Formula; Symmetry; Method; Remark; Highest Γ-point phonon frequency [cm-1]
BaAg₂VS₄; No. 23; PBEsol; without LO-TO splitting; 420